dissociation step *CCHCCHCO → *CHCCHC + *CO on the (111) facet of Ir by RPBE//rev-vdW-DF2 (remark: not checked against measurements) -> reaction energy (each species adsorbed separately) -0.75 eV
single gas-phase pair of neutral H and Pb atoms, lowest electronic state found, spin-unrestricted by scalar-relativistic r2SCAN -> expectation value of S² (0.7 Å apart) 3.75, expectation value of S² (0.8 Å apart) 3.75, expectation value of S² (0.9 Å apart) 0.75, expectation value of S² (1 Å apart) 0.75, expectation value of S² (1.1 Å apart) 0.75, expectation value of S² (1.2 Å apart) 0.75
amorphous form of In2O3, In atom (bonded to 5 O and 1 H; to 4 O without the defect; 2.04 Å from the defect) at interstitial H (charge -1; as H on metal; nearest metals In at 1.9 Å, In at 2.0 Å, In at 2.9 Å, In at 3.1 Å and In at 3.1 Å) by r2SCAN (remark: such values missed their lab check, which had only other elements; a learned potential made the glass; usually not the lowest form at this charge) -> quadrupole coupling C_Q of ¹¹⁵In -273 MHz, field-gradient asymmetry η 0.67
P_Al at the Σ5(310)[001] STGB in NiAl (CsCl structure), 1.29 solute atoms per nm² by r2SCAN -> shortest P-Ni distance 2.24 Å, shortest P-Al distance 2.43 Å, expansion normal to the boundary, relative to the clean one -0.05 Å